{"formula": "Ta2N", "sg": "P-3m1", "case": "free-standing 0.49 nm thick (0001) film, 3 atomic layers, both faces Ta-terminated and cut 1.26 Å above the next N layer", "xc": "RPBE on rescaled r²SCAN geometries", "remark": "this method missed its lab check on elements' work functions", "WF [eV]": 4.70}
{"formula": "Ga-Zn-O in the amorphous phase (Ga:Zn at. ratio 1:5)", "case": "O atom (bonded to 1 Ga and 2 Zn; 2.85 Å from the defect) at an O vacancy (charge +2; the missing O was bonded to 4 Zn; nearest metals Zn at 2.1 Å, Zn at 2.4 Å, Zn at 2.6 Å, Zn at 3.0 Å and Ga at 3.2 Å)", "xc": "HSE06 on r²SCAN geometries", "remark": "such values missed their lab check; a learned potential made the glass; includes a lasting rearrangement of the glass", "C_Q(¹⁷O) [MHz]": 5.68}
{"formula": "the reaction Al(C2H5)* + H* → Al* + C2H6* on Al-terminated Ni2Al3(10-11)", "xc": "RPBE//rev-vdW-DF2", "E_a relative to separately adsorbed reactants [eV]": 1.73}
{"formula": "amorphous mixed oxide of indium, gallium and zinc in the atomic proportions 3:1:1", "case": "Zn atom (bonded to 4 O at 1.87 to 2.06 Å), defect-free, quenched sample 5", "xc": "DFT-r2SCAN", "remark": "such values missed their lab check; a learned potential made the glass", "⁶⁷Zn NQCC (C_Q) [MHz]": 29.8, "quadrupolar asymmetry parameter η_Q": 0.77}
{"formula": "F-43m BAs containing 5.7×10²⁰ cm⁻³ of O_As defects (1.56% of As sites)", "case": "periodic array of neutral dopants, at the undoped r2SCAN lattice, site symmetry mm2, no spin-orbit coupling", "xc": "LAK on r²SCAN geometries", "remark": "not checked against measurements; another form is close in energy, and other methods may prefer it", "computed centroid of the second-lowest majority-spin impurity band in the band gap, measured from the valence band maximum [eV]": 0.77, "computed lowest energy of the second-lowest majority-spin impurity band in the forbidden gap, measured from the valence-band maximum [eV]": 0.63, "computed top of the second-lowest majority-spin impurity band in the gap above the valence band edge [eV]": 0.93, "occupancy of the second-lowest majority-spin band of impurity states in the forbidden gap [%]": 0.0, "O weight of the second-lowest majority-spin in-gap impurity band [%]": 4, "projected weight on the oxygen dopant's neighbours of the second-lowest majority-spin impurity band in the band gap [%]": 52}
{"formula": "ordered Hf₀.₅Zr₀.₅O₂", "sg": "Pc", "case": "nitrogen interstitial defect, net spin 0 μB at charge +3 and 1 μB at charge +2, in a metastable form at charge +3", "xc": "DFT-r2SCAN", "remark": "a lower electronic state was found; such energies were too low in their lab check", "vertical photoluminescence energy for electron capture at charge +3 [eV]": 2.77}
{"formula": "*SiF₂CH₃ decomposition to *CH₃ + *SiF₂ over the Ni/Si-terminated (010) facet of NiSi (lattice constants b < a < c)", "xc": "r²SCAN+rVV10//rev-vdW-DF2", "remark": "the same calculation in rev-vdW-DF2 missed its lab check", "activation barrier relative to the adsorbed reactant [eV]": 0.87}
{"formula": "Ir", "sg": "Fm-3m", "case": "step along [1-12] on the (110) surface, unreconstructed, one layer high, from the vicinal (13 11 -1) surface with terraces 13.3 Å wide", "xc": "RPBE on rescaled PBEsol geometries", "remark": "rough, as it depends on the slab's thickness; such dipoles came out smaller than the few measured ones", "step dipole per period along the edge (positive values lower the work function) [D]": -0.019}
{"formula": "OH-terminated amorphous SiO₂ (4.1 OH nm⁻²)", "case": "Cl atom (in ClOP; bonded to P) of the adsorbed product of the step O-H* + O-POCl2* → (O)2POCl* + HCl (earlier: POCl3 binds at O-H and loses Cl as HCl), coverage 0.69 per nm²", "xc": "r²SCAN ΔSCF on r²SCAN+rVV10 geometries", "remark": "not checked against measurements; one small patch, and a learned potential made the glass; the surface is metastable, as it has a lower form; the product may have lower forms", "Cl 2p3/2 BE shift (reference: Cl attached to P in POCl₃ vapor) [eV]": -0.59, "initial-state component of the Cl 2p3/2 binding energy shift with respect to Cl bound to P in gaseous POCl₃ [eV]": -0.13, "final-state relaxation contribution to the Cl 2p3/2 chemical shift from chlorine bonded to phosphorus in the free POCl₃ molecule [eV]": -0.46}
{"formula": "surface reaction SiH₃SiH_ads → SiH₃_ads + SiH_ads at the Si/Ti-terminated (0001) surface of Ti₅Si₃", "xc": "harmonic transition-state theory on optB88-vdW//rev-vdW-DF2", "remark": "the same calculation in rev-vdW-DF2 missed its lab check on barriers; the program warned about an electronic state; an earlier saddle may be higher", "log10(k_f/s⁻¹) at 200 °C": 9.1, "log10(k_f/s⁻¹) at 300 °C": 9.6, "log10(k_f/s⁻¹) at 400 °C": 10.0, "log10 of the site-normalized backward rate constant in s⁻¹ at unit coverages, 300 °C": 0.7}
{"formula": "ruthenium (Ru)", "sg": "P6₃/mmc", "case": "cleavage along a (0001) plane doped with Al at Ru sites, 15.79 Al per nm² or 1 per primitive cell of the plane, neutral cell, cut between atomic planes 2.13 Å apart", "xc": "r²SCAN+rVV10 on r²SCAN geometries", "remark": "not checked against measurements", "Griffith work of fracture after relaxation (both fracture surfaces together) [J/m2]": 5.68}
{"formula": "silicon carbide (SiC)", "sg": "P6₃mc", "case": "He interstitial at the Si core of the vacancy-type Frank partial, 4H polytype, Burgers vector 1/4[0001], line along ⟨11-20⟩, fault plane (0001), lowest core structure found, one defect per 12.3 Å of line", "xc": "HSE06 on r²SCAN geometries", "remark": "the same calculation in r2SCAN missed its lab check in Si; the clean core has a lower form, which was corrected for", "dislocation binding energy for a Fermi level 0.59 eV above the valence band maximum, positive if attractive [eV]": 1.85, "dislocation binding energy for a Fermi level 2.27 eV above the valence band maximum, positive if attractive [eV]": 1.38}
{"formula": "Ni at the Σ11 (113) symmetric tilt grain boundary about [1-10] in bcc Mo", "case": "one solute atom per 0.99 nm²", "xc": "DFT-PBEsol", "remark": "the same calculation in r2SCAN missed its lab check", "min E_seg vs. substitutional solute in bulk Mo (E_seg < 0: segregation favored) [eV]": -1.40}
{"formula": "monoclinic zirconia", "sg": "P2₁/c", "case": "substitutional titanium on the zirconium site complexed with an oxygen vacancy, charge -1, spin 1/2, on the O site with 3 Zr at a mean 2.09 Å, about C1 symmetry, nucleus: O with 3 Zr at 2.12 to 2.20 Å and 1 Ti at 2.40 Å, 2.4 Å from the atom with the most spin", "xc": "r²SCAN on HSE06 geometries", "remark": "in a test radical the isotropic part was over 25% off the all-electron value", "¹⁷O A_iso [MHz]": -8.14, "¹⁷O dipolar hyperfine coupling T (A∥ = a_iso + 2T) [MHz]": -0.76}
{"formula": "theta-alumina", "case": "substitutional nitrogen on the oxygen site complexed with an oxygen vacancy, charge 0, spin 1/2, on the O site with 3 Al at a mean 1.83 Å and the O site with 4 Al at a mean 1.93 Å, about Cs symmetry, nucleus: O with 3 Al at 1.75 to 1.87 Å, 3.41 Å from the atom with the most spin, mean of 2 alike", "xc": "DFT-HSE06", "remark": "this charge is never the stable one", "smallest-magnitude principal value of the ¹⁷O hyperfine tensor [MHz]": -6.44, "intermediate-magnitude principal value of the ¹⁷O hyperfine tensor [MHz]": -6.49, "¹⁷O A-tensor eigenvalue of largest magnitude [MHz]": -12.4, "core-polarization contribution to the ¹⁷O isotropic hyperfine coupling constant [MHz]": 1.29}
{"formula": "bare GaAs (001) slab with a c(4×4)β surface reconstruction", "case": "neutral Se atom on As's site, 1.28 nm² cell", "xc": "r²SCAN+rVV10", "remark": "the dopant has lost some of that site's bonds", "mean length of the Se atom's bonds to the host (in the second atomic layer (a fourfold site next to two anions)) [Å]": 2.51, "mean length of the Se atom's bonds to the host (in the second atomic layer (a threefold site next to one anion)) [Å]": 2.42}
{"formula": "homoatomic Rh adatoms on the rhodium (100) surface", "case": "1.16 nm² cell", "xc": "r²SCAN+rVV10//rev-vdW-DF2", "remark": "not checked against measurements; at best metastable in rev-vdW-DF2; lies above a mixture of thinner and denser layers in rev-vdW-DF2", "ΔE_f per adsorbate at 15.5 nm^-2 vs. Rh(s), mean [eV]": 0.15}
{"formula": "diamond cubic Si", "sg": "Fd-3m", "case": "C on Si's site next to interstitial Fe, net spin 3 μB at charge +1 and 2 μB at charge 0, in a metastable form at charge 0", "xc": "DFT-HSE06", "remark": "the pair isn't bound at some charges", "transition level ε(+1/0) measured from the VBM [eV]": 1.02, "donor ionization energy (+1/0) [eV]": 0.13}
{"formula": "a-InGaZnO₄ cooled at a rate of 3 × 10¹² K/s", "case": "O atom (bonded to 1 In, 1 Ga and 1 Zn; 2.98 Å from the defect) at an O vacancy (charge 0; the missing O was bonded to 2 In and 1 Ga; nearest metals In at 1.4 Å, In at 2.3 Å, Ga at 2.4 Å, In at 3.1 Å and Zn at 3.2 Å)", "xc": "LAK on r²SCAN geometries", "remark": "such values missed their lab check; a learned potential made the glass", "C_Q(¹⁷O) [MHz]": -3.97}
{"formula": "monoclinic hafnium oxide", "sg": "P2₁/c", "case": "substitutional bismuth on the hafnium site, charge 0, spin 1/2, about C1 symmetry, nucleus: Hf with 7 O at 2.03 to 2.24 Å, 3.93 Å from the atom with the most spin", "xc": "DFT-HSE06", "remark": "this charge is never the stable one; the isotropic part lacks core polarization", "¹⁷⁷Hf A-tensor eigenvalue of smallest magnitude [MHz]": 4.01, "¹⁷⁷Hf principal hyperfine coupling constant (middle by magnitude) [MHz]": 4.25, "¹⁷⁷Hf principal hyperfine coupling constant (largest in magnitude) [MHz]": 7.55}
{"formula": "a single Pd adatom at an A step (with a square microfacet) of Ag(111)", "xc": "transition-state theory on RPBE with r²SCAN+rVV10's prefactor", "remark": "the same calculation in r2SCAN+rVV10 missed its lab check on barriers", "rate constant k(25 °C) per path for hops along the step's lower edge [s⁻¹]": 980000, "rate constant k(100 °C) per path for hops along the step's lower edge [s⁻¹]": 2e+07, "rate constant k(250 °C) per path for hops along the step's lower edge [s⁻¹]": 6.1e+08, "rate constant k(400 °C) per path for hops along the step's lower edge [s⁻¹]": 4.1e+09}
{"formula": "bare Au(111)", "case": "etch step HCl(g) → Cl (on 3 Au) + H (on 1 Au) (HCl breaking its H-Cl bond), 1.16 nm² cell", "xc": "RPBE//r²SCAN+rVV10", "remark": "not checked against measurements", "ΔE_ads before reaction (negative if bound) [eV]": 0.12, "ΔE_rxn (separated reactants → product) [eV]": 0.82}
{"formula": "AlH(CH3)2 adsorbed on Al/Ir-terminated IrAl(110) precovered with 7.8 Cl per nm²", "case": "1.02 nm² cell", "xc": "rev-vdW-DF2", "remark": "this method missed its lab check on clean surfaces; an adsorbed state may be short-lived; it may split as it lands; a bond is so stretched that an adsorbate may be little more than its pieces; it binds differently on the clean surface", "ΔE_ads relative to the clean surface (positive = weaker adsorption) [eV]": 1.19}
{"formula": "dissociation of adsorbed cyclo[C(CH₂)CHCHCHCH] into adsorbed cyclo[C(CH₂)CCHCHCH] and adsorbed H on the Si-terminated ZrSi₂(021) slab (axis convention c < a < b)", "xc": "RPBE//rev-vdW-DF2", "remark": "not checked against measurements", "ΔE_rxn (species adsorbed separately) [eV]": -0.25}
{"formula": "TiAlN2", "sg": "I41/amd", "case": "I trapped at a vacancy of Ti", "xc": "PBEsol on rescaled r²SCAN geometries", "remark": "not checked against measurements; the small cell strains the interstitial, raising its energy; the lone vacancy reconstructs, with one Al atom moved from its own site to a site of Ti", "log₁₀(N_vac/N_host) for a trapped I fraction of 0.5 at T = 100 °C": -63.5, "log₁₀(N_vac/N_host) for a trapped I fraction of 0.5 at T = 400 °C": -35.1, "log₁₀(N_vac/N_host) for a trapped I fraction of 0.5 at T = 800 °C": -22.0}
{"formula": "dimolybdenum nitride (Mo₂N)", "sg": "I4₁/amd", "case": "suspended 0.93 nm diameter [100]-oriented nanowire, 24 atoms per repeat, as Mo16N8", "xc": "PBEsol on rescaled r²SCAN geometries", "remark": "this method missed its lab check on elements' work functions", "WF [eV]": 3.80}
{"formula": "bare Pd(111)", "case": "ordered monolayer of the carboxylic acid C11H5F17O2 (R-COOH → RCOO* + ½ H2, R = 1H,1H,2H,2H-perfluorodecyl), 2.54 molecules per nm², 1 per cell", "xc": "rev-vdW-DF2", "remark": "not checked against measurements; r2SCAN+rVV10's magnetism here may be an artefact; without spin, though the layer may be magnetic", "SAM formation energy per molecule vs the unfunctionalized surface and gas-phase precursor (negative if exothermic) [eV]": -0.89, "ΔE_rxn per unit area (vs uncoated surface + gas, negative if exothermic) [eV/nm²]": -2.3}
{"formula": "reaction 9 Cu(P(CH3)3)(acac)(g) + 9 [Al(CH3)2Cl]2(g) → Cu9Al4(s) + 9 Al(acac)Cl2(g) + 5 Al(CH3)3(g) + 9 P(CH3)3(g) + 21 CH3(g)", "case": "acac: acetylacetonate", "xc": "CCSD(T) with measured sublimation enthalpies and rev-vdW-DF2's formation energy of the solid", "reaction enthalpy ΔH at T = 298 K [eV]": 26.59}
{"formula": "the gas-phase ion-pair formation e⁻ + SbMe2(OSiMe3) → SbMe(OSiMe3)⁺ + CH3⁻ + e⁻", "xc": "r²SCAN-D4//ωB97X-D3(BJ)", "remark": "not checked against measurements", "0 K thermochemical threshold energy [eV]": 9.52}
{"formula": "zinc-blende ZnSe", "sg": "F-43m", "case": "Fe on Zn's site, in its lowest form at each charge", "xc": "DFT-HSE06", "remark": "a doubtful electronic state; not checked against measurements", "defect level E(+1/0) − E_v, hydrostatic strain with ΔV/V₀ = -1.5% [eV]": 0.298, "defect level E(+1/0) − E_v, hydrostatic strain with ΔV/V₀ = +1.5% [eV]": 0.319, "defect level E(+1/0) − E_v, (001) biaxial strain of -2% [eV]": 0.225, "ε(+1/0) − E_VBM under [110] uniaxial stress at -1% strain [eV]": 0.258, "ε(+1/0) − E_VBM under [110] uniaxial stress at +1% strain [eV]": 0.290}
{"formula": "germanium (111), monolayer hydrogen-terminated (one H per top Ge atom), after 7.2 H per nm² are replaced by fluorine", "case": "reaction H(surface) + 1/2 F2(g) → F(surface) + 1/2 H2(g), 1.25 nm² cell", "xc": "rev-vdW-DF2//r²SCAN+rVV10", "remark": "r2SCAN+rVV10 missed its lab check on metals", "avg. reaction energy, zero to current coverage [eV]": -2.99}
{"formula": "second intermediate (IM2) in Si-N bond cleavage by H₃PO₄(aq) in silicon nitride modeled as the cluster Si(NH₂)₂(OH)-NHSiH₃", "case": "no further explicit waters, etchant at 1 mol/L, associative path; at this point: adduct", "xc": "B3LYP-D4/C-PCM", "length of the Si–N bond to the leaving group [Å]": 1.731}